Computed values

| Crystal | Symmetry | Functional | Energy of mixing from CaPdNiP2 and CaPdCoP2 in the I-4m2 structure [meV/atom] | Poisson's ratio (Hill average) | Longitudinal speed of sound in a polycrystal [km/s] | Transverse speed of sound in a polycrystal [km/s] | Elastic Debye temperature [K] |
|---|---|---|---|---|---|---|---|
| Ca2Pd2CoNiP4 | C222, orthorhombic | PBEsol | -0.386 | 0.290 | 5.987 | 3.254 | 438.2 |